DFT results

formula, symmetry, theory, remark, energy of formation [eV/atom], experiment
Zr12MnCoTe4, P-62m, DFT (LDA), -, -0.61, -
Cu4HfSnO8, P2/m, SevenNet-l3i5 (machine-learned potential), -, -1.27, -
monoclinic OSiTe3, "Cm, no. 8", rev-vdW-DF2, -, -0.07, -
Ta2W4CN5, P3m1, PET-OMat-S (machine-learned potential), -, -0.42, -
rhombohedral aluminum gallium zinc oxide (AlGaZnO4), "R3m, no. 160", SevenNet-0 (machine-learned potential), -, -2.08, -
half-Heusler FeSbV, -, DFT-PBEsol, -, -0.27, -
cubic AgCuNiAl intermetallic, "F-43m, no. 216", DFT-PBEsol, -, -0.14, -
trigonal potassium thallium bromide (KTlBr2), "P-3m1, no. 164", DFT (LDA), -, -1.45, -
trigonal ordered InSe0.75S0.25, "P3m1, no. 156", MACE-MPA-0+D3(BJ) (machine-learned potential), -, -0.53, -
1T-NiTe2, -, optB88-vdW, -, -0.06, formation enthalpy = -21 kcal/mol (298 K)
Al5InSb6, P31m, DFT-r2SCAN, -, -0.26, -
monoclinic europium copper phosphide (EuCu10P4), "C2/m, no. 12", PBE+U, -, -0.25, -
trigonal Fe2O9Sr3Te, "P-3m1, no. 164", PBE+U, -, -2.41, -
trigonal PbSb4Te7, "P-3m1, no. 164", r2SCAN+rVV10, -, -0.19, -
rhombohedral LiCu intermetallic, "R-3m, no. 166", PET-MAD-S 1.6 (machine-learned potential), -, 0.02, -
cubic cobalt ruthenium oxide (CoRu2O4), "Fd-3m, no. 227", WC, doubtful: it includes the strain energy of another functional's geometry, -0.79, -
monoclinic Ag9InSn2 intermetallic, "P2, no. 3", DFT-PBE, doubtful: it includes the strain energy of another functional's geometry, 0.01, -
tetragonal lead carbide (PbC3), "P-4m2, no. 115", DFT-PBEsol, -, 1.61, -
trigonal ordered In0.5Ga0.5As, "P3m1, no. 156", DFT-r2SCAN, doubtful: it includes the strain energy of another functional's geometry, -0.39, -
InGa4As5, I-4m2, DFT (LDA), doubtful: it includes the strain energy of another functional's geometry, -0.30, -
trigonal AlAsIn2P2, "P3m1, no. 156", DFT (LDA), doubtful: it includes the strain energy of another functional's geometry, -0.29, -
trigonal Se5Sn3Te3Zr, "P3m1, no. 156", DFT (LDA), doubtful: it includes the strain energy of another functional's geometry, -0.45, -
InB3N3P, Pmm2, PBE+D3(BJ), -, -0.04, -
Mo4BCP2, P-3m1, DFT-PBEsol, doubtful: it includes the strain energy of another functional's geometry, -0.35, -